DFT results

TiTaNb in I4mm, #107; r²SCAN-L (remark: doubtful: it includes the strain energy of another functional's geometry); ΔHf 0.1 eV per atom